With rev-vdW-DF2//r2SCAN+rVV10, we obtain for the reaction Al* + HfCl4(g) → [1 Hf in Al's place, with 1 Cl adsorbed]* + AlCl3(g) at a top Al atom (originally bonded to 3 O) on bare α-Al2O3(0001) (1.37 nm² cell) (remark: not checked against measurements) a ΔE of the conversion reaction of -0.43 eV.
Calculations on polar orthorhombic (Pca21) Hf$_{0.5}$Zr$_{0.5}$O$_{2}$ with Ce on 3.12% of the cation sites (zero stress, single Zr$_{16}$Hf$_{15}$CeO$_{64}$ SQS cell, homogeneous polarization switching with polar and spacer layers interchanged) with r2SCAN+rVV10 (remark: another path to the same state is lower) yield a volume per cation site (TS) of 36.04 Å3 and a calculated band gap (at the transition state) of 2.6 eV.
With rev-vdW-DF2, we obtain for SiCl$_{3}$OC(CH$_{3}$)(CHC(CH$_{3}$)(O)) on CoSi$_{2}$(110), mixed Co/Si termination (remark: this method missed its lab check on binding energies; a lower, chelated state may have been missed) a free energy of adsorption with harmonic vibrational contributions at 200 °C and 10 Pa of -0.28 eV, a free energy of adsorption with harmonic vibrational contributions at 300 °C and 10 Pa of 0.05 eV and a free energy of adsorption with harmonic vibrational contributions at 400 °C and 10 Pa of 0.37 eV.
With PBE0-D3(BJ)/SMD//B3LYP-D4, we obtain for Si-O bond breaking by NH$_{2}$O⁻(aq) in SiO$_{2}$ modeled as a Si(OH)F$_{2}$-OSiH$_{3}$ cluster (associative pathway, 3 additional explicit waters, etchant concentration 1 mol/L) (remark: this method missed its lab check; the change with temperature is unreliable) a per-bond log10 TST rate (rate in s⁻¹) for 1 M etchant at T = 80 °C of 2.4.
With DFT-LDA, we obtain for Sr-doped wurtzite ZnO with Sr on 16.7% of cation sites (no applied stress, one SQS realization with cell contents Zn$_{40}$Sr$_{8}$O$_{48}$) (remark: not checked against measurements) a static relative permittivity ε$_{r}$ normal to c at constant strain of 9.41 and a static relative permittivity ε$_{r}$ along c at constant strain of 10.55.
With CCSD(T)//ωB97X-D3(BJ), we obtain for the insertion channel of the gas-phase SiCl$_{2}$ + MoOCl$_{3}$ reaction leading to MoO(SiCl$_{3}$)Cl$_{2}$ (remark: the same calculation in ωB97M-V missed its lab check on activation energies; its basis overbinds saddles with such heavy atoms, so the barrier is probably too low) a transition-state enthalpy at 298 K (relative to the separated reactants, doublet path, step 2 of 2) of -129.4 kJ/mol.
With PBEsol ΔSCF on r2SCAN+rVV10 geometries, we obtain for a Cl atom (bonded to 3 Cu of the surface; one of 3 alike) of reacted AsCl3 (split into As (on Cu) and 3 × Cl (on Cu)) on bare Cu(111) (coverage 1.14 per nm²) (remark: its lab check passed, but had no case like this; other products may be lower) a Cl 2p3/2 BE (vs. E$_{F}$, one-point calibration to experiment) of 198.39 eV.
Calculations on SnO$_{2}$ (P42/mnm) doped on the Sn site at an atomic ratio Mo/(Mo + Sn) = 3.12% (8.6×10²⁰ cm⁻³) (neutral dopants arranged periodically, fixed undoped r2SCAN cell, without spin-orbit interaction) with r²SCAN (remark: not checked against measurements; dopant states pin the Fermi level, so the carrier count is an estimate) yield a fraction of the conduction band edge state on molybdenum of 0.7 % and an exchange splitting of the conduction band minimum (minority minus majority spin) of 0.008 eV.